Computed values

## 5-layer stack of BN in Ab Ca Ab Ba Ab stacking, anion positions in capital letters, lowest atomic plane first
r²SCAN+rVV10 results
remark: not checked against measurements
M-point conduction-band minimum (CBM) measured from the upper-surface vacuum level: -1.230 eV
share of the CBM partial charge density in layer 1 from the bottom: 3 %
share of the CBM partial charge density in layer 2 from the bottom: 13 %
share of the CBM partial charge density in layer 3 from the bottom: 34 %
share of the CBM partial charge density in layer 4 from the bottom: 40 %
share of the CBM partial charge density in layer 5 from the bottom: 11 %

## a 5-layer stack of WSe2 in AbA BcB CaC BcB CbC stacking, sites lettered from the bottom, anions in capitals
r²SCAN+rVV10 results
remark: not checked against measurements
CBM energy at 0.53 of the distance from Γ to K, referenced to the top-surface vacuum level: -3.807 eV
share of the CBM partial charge density in layer 1 from the bottom: 11 %
share of the CBM partial charge density in layer 2 from the bottom: 22 %
share of the CBM partial charge density in layer 3 from the bottom: 23 %
share of the CBM partial charge density in layer 4 from the bottom: 29 %
share of the CBM partial charge density in layer 5 from the bottom: 14 %

## 5-layer stack of WS2 in AbA BcB CbC BaB AbA stacking, anion positions in capital letters, lowest atomic plane first
rev-vdW-DF2 with spin-orbit coupling results
remark: not checked against measurements
CBM energy at 0.53 of the distance from Γ to K, referenced to the top-surface vacuum level: -4.414 eV
share of the CBM partial charge density in layer 1 from the bottom: 38 %
share of the CBM partial charge density in layer 2 from the bottom: 43 %
share of the CBM partial charge density in layer 3 from the bottom: 14 %
share of the CBM partial charge density in layer 4 from the bottom: 3 %
share of the CBM partial charge density in layer 5 from the bottom: 1 %

## 5-layer-thick MoS$_{2}$ film stacked AbA-BcB-AbA-CaC-AbA, anion positions in capital letters, lowest atomic plane first
rev-vdW-DF2 with spin-orbit coupling results
remark: not checked against measurements
CBM energy at 0.56 of the distance from Γ to K, referenced to the top-surface vacuum level: -4.608 eV
share of the CBM partial charge density in layer 1 from the bottom: 4 %
share of the CBM partial charge density in layer 2 from the bottom: 11 %
share of the CBM partial charge density in layer 3 from the bottom: 29 %
share of the CBM partial charge density in layer 4 from the bottom: 42 %
share of the CBM partial charge density in layer 5 from the bottom: 14 %